{"formula": "low-density non-crystalline InGaZnO4 (mass density 5.53 g/cm³)", "case": "Ga atom (bonded to 4 O; 3.93 Å from the defect) at an O vacancy holding one H (charge -1; as H on metal; the missing O was bonded to 2 In and 1 Zn; nearest metals Zn at 1.7 Å, In at 1.7 Å, In at 2.3 Å, Zn at 3.2 Å and In at 3.3 Å)", "xc": "r2SCAN", "remark": "such values missed their lab check; a learned potential made the glass; metals trap two of the electrons, and in HSE06 such forms are almost never as stable as charge +1", "quadrupole coupling C_Q of ⁷¹Ga [MHz]": 15.2, "field-gradient asymmetry η": 0.86}